Q: What does rev-vdW-DF2 give for the reaction RuCp(CO)* → Ru(Cp)* + CO* on Ru(10-15) (remark: this method puts whole depositions too far uphill)?
A: The reaction energy relative to isolated adsorbed species, without coadsorbate interactions is -0.18 eV.

Task: estimate the rev-vdW-DF2 result for SiH₂Cl₂* → SiH₂Cl* + Cl* on Co-precovered Co/Si-terminated CoSi(100) (20.5 Co/nm²) (1.17 nm² surface supercell) (remark: not checked against measurements; it may split as it lands; an adsorbed state may be short-lived).
Answer: reaction energy relative to isolated adsorbed species, without coadsorbate interactions -2.38 eV

Task: estimate the RPBE//rev-vdW-DF2 result for surface decomposition of AlClI₂* to AlClI* + I* on the Al termination of Al₃Ta(110) (remark: this method puts whole depositions too far uphill).
Answer: reaction energy relative to isolated adsorbed species, without coadsorbate interactions 0.20 eV

Task: estimate the RPBE//rev-vdW-DF2 result for SiH₃SiHSiH₃* → SiH₃SiH* + SiH₃* on Si-terminated IrSi(011) (b < a < c) (remark: not checked against measurements; an adsorbate has partly split).
Answer: reaction energy relative to isolated adsorbed species, without coadsorbate interactions -0.64 eV

Q: What does optB88-vdW//rev-vdW-DF2 give for the reaction CHCNH* → CNH* + CH* on Rh(111) (remark: not checked against measurements)?
A: The reaction energy relative to isolated adsorbed species, without coadsorbate interactions is -0.51 eV.

Q: What does rev-vdW-DF2//r2SCAN+rVV10 give for the etch step (*Si)2(*SiI)SiI + I(g) → (*Si)2SiI2 + *SiI• (I• breaking the Si-Si dimer bond) on Si(100)-(2×1) passivated with one I per dimer atom (two per dimer) (surface unit cell of 1.18 nm²) (remark: not checked against measurements; a ligand bridges two atoms, which the equation doesn't show; includes the strain of a crowded layer; its electronic state is in doubt; without the halogen atom's spin-orbit coupling)?
A: The reaction energy with the separated reactants as the zero of energy is 0.72 eV.

Q: What does r2SCAN+rVV10 give for the ligand transfer O* + SO2Cl2 → O-SO2Cl* + Cl*, which hands Cl to a top Cu atom (originally bonded to 1 O) on Cu₂O (111) surface, no adsorbates (surface unit cell of 1.24 nm²) (remark: not checked against measurements)?
A: The reaction energy with the separated reactants as the zero of energy is -2.98 eV.

Task: estimate the rev-vdW-DF2//r2SCAN+rVV10 result for the reaction [C4H9S]* + MoO2Cl2 → Cl* + [C4H9S]MoO2Cl at a full inhibitor layer of butanethiol (bound by BuSH → C4H9S* + ½ H2; 5.4 per nm²), less one molecule per cell, on clean Pt(111) (1.67 nm² surface unit cell) (remark: not checked against measurements; the separated products may be too high).
Answer: reaction energy including product desorption, relative to the separated reactants 1.33 eV

Q: What does RPBE//rev-vdW-DF2 give for the reaction Mo(N(CH3)2)2* → Mo(CH3NCH2)(N(CH3)2)* + H* on Mo(110) (remark: this method puts whole depositions too far uphill)?
A: The reaction energy relative to isolated adsorbed species, without coadsorbate interactions is -0.55 eV.

Q: What does HSE06-D3(BJ)//r2SCAN+rVV10 give for the reaction [C2H3O2]* + Mo(cht)(CO)3 → [C2H3O2]Mo(cht)(CO)2* + CO (Mo(cht)(CO)3 = tricarbonyl(cycloheptatriene)molybdenum) at a full inhibitor layer of acetic acid (bound by AcOH + OH* → C2H3O2* + H2O; 5.4 per nm²), less one molecule per cell, on non-crystalline Al₂O₃ with 7.2 surface OH groups per square nanometer (1.11 nm² surface unit cell) (remark: not checked against measurements; one patch of a glass that a learned potential made; the reference layer relaxed to a lower form; the slab has a lower form)?
A: The reaction energy from the separated reactants to the adsorbed products is 0.32 eV and the reaction energy including product desorption, relative to the separated reactants is 0.59 eV.

Task: estimate the optB88-vdW//r2SCAN+rVV10 result for the reaction O-H* + GaCl3 → O-GaCl2* + HCl on non-crystalline SiO₂ with 4.1 surface OH groups per square nanometer (1.45 nm² surface unit cell) (remark: not checked against measurements; one patch of a glass that a learned potential made; the reference surface relaxed to a lower form; the slab has a lower form).
Answer: reaction energy from the separated reactants to the adsorbed products -0.49 eV, reaction energy including product desorption, relative to the separated reactants -0.12 eV and by-product desorption energy 0.37 eV

Q: What does RPBE//r2SCAN+rVV10 give for the reaction BuCHCH2 → C6H11* + H* (by C-H scission, on the surface's metal atoms; BuCHCH2 = 1-hexene) on bare TiN(100) (1.16 nm² cell) (remark: not checked against measurements)?
A: The reaction energy from the separated reactants to the adsorbed products is 1.07 eV.

Q: What does RPBE//rev-vdW-DF2 give for the reaction Al(CH3CH(CH2)CH3)2(Me-amd)* → Al(CH3CH(CH2)CH3)2* + Me-amd* on Al-terminated RuAl(100) (Me-amd: N,N'-dimethylacetamidinate) (remark: this method puts whole depositions too far uphill)?
A: The reaction energy relative to isolated adsorbed species, without coadsorbate interactions is -0.55 eV.

Q: What does optB88-vdW//rev-vdW-DF2 give for surface decomposition of CH₃NH₂* to CH₃NH* + H* on the Si termination of NbSi₂(10-12) (remark: not checked against measurements; the surface itself rearranges)?
A: The reaction energy relative to isolated adsorbed species, without coadsorbate interactions is -0.84 eV.

Q: What does r2SCAN+rVV10//rev-vdW-DF2 give for CH₃N(CH)CH₂* dissociation into CH₃NCH* and CH₂* on Cu(111) (remark: not checked against measurements)?
A: The reaction energy relative to isolated adsorbed species, without coadsorbate interactions is 0.32 eV.

Task: estimate the RPBE//rev-vdW-DF2 result for the elementary step CCHCH₂CCCH₂CHC* + O* → CCHCH₂CCCHCHC* + OH* on Ir(211) (remark: not checked against measurements).
Answer: reaction energy relative to isolated adsorbed species, without coadsorbate interactions -0.49 eV

Task: estimate the rev-vdW-DF2 result for the reaction Sc(Me-amd)2* → Sc(CH3NC(CH3)NCH2)(Me-amd)* + H* on Al/Sc-terminated Al3Sc(111) (Me-amd: N,N'-dimethylacetamidinate) (remark: this method puts whole depositions too far uphill).
Answer: reaction energy relative to isolated adsorbed species, without coadsorbate interactions -0.01 eV

Q: What does r2SCAN+rVV10//rev-vdW-DF2 give for the reaction Ir(cyclo[CH2CH2CHCHCH2CHCHCH])(EtCp)* → Ir(EtCp)* + cyclo[CH2CH2CHCHCH2CHCHCH]* on Al/Ir-terminated IrAl(110) (remark: this method puts whole depositions too far uphill)?
A: The reaction energy relative to isolated adsorbed species, without coadsorbate interactions is -0.41 eV.

Task: estimate the optB88-vdW//rev-vdW-DF2 result for the reaction SiCl4* → SiCl3* + Cl* on Ru/Si-terminated CsCl-type RuSi(110) (remark: not checked against measurements).
Answer: reaction energy relative to isolated adsorbed species, without coadsorbate interactions -0.97 eV

Q: What does RPBE//rev-vdW-DF2 give for N(CH₃)₂* dissociation to CH₃NCH₂* + H* on Si-terminated RhSi(011), a MnP-type structure indexed with b < a < c (remark: not checked against measurements)?
A: The reaction energy relative to isolated adsorbed species, without coadsorbate interactions is 0.61 eV.

Q: What does rev-vdW-DF2 give for the reaction H2* + F* → HF* + H* on Si-terminated C54-TiSi2(111) (remark: not checked against measurements)?
A: The reaction energy relative to isolated adsorbed species, without coadsorbate interactions is 0.71 eV.

Q: What does ωB97M-V//r2SCAN+rVV10 give for the reaction Ru(tmm)(CO)3 → Ru(tmm)(CO)2* + CO (Ru(tmm)(CO)3 = tricarbonyl(trimethylenemethane)ruthenium) at a full inhibitor layer of butylphosphonic acid (bound by BuPO3H2 + OH* → PC4H10O3* + H2O; 3.3 per nm²) on amorphous HfO2 with 6.7 OH per nm² (1.19 nm² cell) (remark: not checked against measurements; one patch of a glass that a learned potential made)?
A: The reaction energy from the separated reactants to the adsorbed products is 2.29 eV.

Task: estimate the rev-vdW-DF2//r2SCAN+rVV10 result for the etch step (*N)3Si(NH2) + H2O(g) → (*N)2Si(NH2)(OH) + *NH (H2O breaking the Si-N back bond) on amorphous Si3N4 with 4.3 NH2 and 4.3 NH per nm² (at the Si that starts bonded to N at 1.73, N at 1.73, N at 1.79 and N at 1.79 Å, whose 1.79 Å bond breaks, 1.16 nm² cell) (remark: not checked against measurements; its edge-sharing tetrahedra may be unusually reactive; one patch of a glass that a learned potential made; one site of one small amorphous model; the surface is metastable, as it has a lower form).
Answer: product energy minus the sum of the isolated reactant energies -1.35 eV

Q: What does rev-vdW-DF2 give for the reaction Ni(tmeda)Cl2* → NiCl2* + tmeda* on Ni/Si-terminated NiSi(111) (tmeda: tetramethylethylenediamine) (remark: this method puts whole depositions too far uphill)?
A: The reaction energy relative to isolated adsorbed species, without coadsorbate interactions is -1.59 eV.

Q: What does optB88-vdW//rev-vdW-DF2 give for the reaction SiClF* → SiF* + Cl* on Si-terminated Mo3Si(110) (remark: not checked against measurements)?
A: The reaction energy relative to isolated adsorbed species, without coadsorbate interactions is 0.14 eV.

Task: estimate the r2SCAN+rVV10//rev-vdW-DF2 result for the reaction AlH(acac)* → AlH* + acac* on Al-terminated θ-CuAl2(001) (acac: acetylacetonate) (remark: this method puts whole depositions too far uphill; the surface itself rearranges).
Answer: reaction energy relative to isolated adsorbed species, without coadsorbate interactions 0.28 eV

Task: estimate the r2SCAN+rVV10 result for the reaction BuPO3H2 → PC4H11O3(H)* (in which the surface's O-H bond parts, with what it took from the surface in brackets; BuPO3H2 = butylphosphonic acid) on amorphous WO3 with 4.1 OH per nm² (a model of tungsten's native oxide) (1.46 nm² cell) (remark: not checked against measurements; one patch of a glass that a learned potential made).
Answer: reaction energy from the separated reactants to the adsorbed products -1.71 eV

Task: estimate the RPBE//rev-vdW-DF2 result for surface decomposition of SiClI₃* to SiClI₂* + I* on the Si termination of TaSi₂(10-12) (remark: not checked against measurements; the surface itself rearranges).
Answer: reaction energy relative to isolated adsorbed species, without coadsorbate interactions -1.20 eV

Task: estimate the RPBE//rev-vdW-DF2 result for CH₄(a) → CH₃(a) + H(a) on CoAl(110)-Al/Co (remark: not checked against measurements).
Answer: reaction energy relative to isolated adsorbed species, without coadsorbate interactions 0.03 eV

Q: What does optB88-vdW//rev-vdW-DF2 give for the reaction SiN(CH3)2* + H* → HN(CH3)2* + Si* on Si-terminated hexagonal MoSi2(10-11) (remark: not checked against measurements)?
A: The reaction energy relative to isolated adsorbed species, without coadsorbate interactions is 0.30 eV.

Q: What does RPBE//r2SCAN+rVV10 give for the etch step (*Ge)GeI3 → *GeI + GeI2(g) (GeI2 leaving) on hydrogen-terminated germanium (111) with one Ge-H bond per top-layer atom (1.25 nm² supercell) (remark: r2SCAN+rVV10 missed its lab check on desorption)?
A: The ΔE for the reaction giving separated products is -0.07 eV and the desorption energy of the gas-phase product is -0.13 eV.